First-principles data

Formula & Space group & System & Method & Result \\
\hline
LiCNS(010) & Pnma & 9.1 Å thick & GGA-PBEsol & specific surface energy 0.1 J/m^2 \\
CoNi2Al2 & - & (10-11) film, about 9 Å thick (on the ordered crystal's own axes) & HSE12s & net magnetization 0.7 μ_B/atom \\
Cs₂SrCdAs₂ & P4̄m2 & - & HSE & a 5.022 Å; c-axis length 8.605 Å \\
Hf₂SnSe₅Te & Cm & - & rVV10 & N(E) within ~0.4 eV of EF 0.300 states/eV per atom \\
TaNbW2Co8 & P3m1 & Ni substituting for Co (site 2 of 4), 1 in 24 & GGA-PBEsol & N(E) within ~0.4 eV of EF 1.476 states/eV per atom \\
Zr₂VS₄Te₂ & Cm & - & r²SCAN+D3(BJ) & a 14.16 Å; b-axis lattice constant 3.599 Å; c-axis length 9.582 Å; density ρ 4.520 g/cm3; mean NN distance 2.550 Å; angle between the a and c axes of the conventional cell 111.9 deg \\
NiCuZnAl & P4mm & tin substitutional on aluminum (Sn_{Al}), 1 out of 8 & GGA-PBEsol & N(E) within ~0.4 eV of EF 0.348 states/eV per atom \\
BaIrGaO₆ & P312 & neutral interstitial hydrogen atom (Hᵢ), 27-atom simulation cell, with respect to the elemental phases & SevenNet-0 (machine-learned potential) & formation energy -1.6 eV \\
CdZn₂S₃ & Cm & - & GGA-PBEsol & average volume per atom 21 A^3/atom \\
wurtzite-derived BeSiN₂(100) & - & 10.0 Å thick & r²SCAN & electron affinity 3.1 eV \\
HfAuAg & P4/nmm & (100) surface, 6.9 Å film & PET-OMAD-S (machine-learned potential) & specific surface energy 1.7 J/m^2 \\
V2Ni3 & Cmcm & - & v2-sregTM & net magnetization 0.3 μ_B/atom \\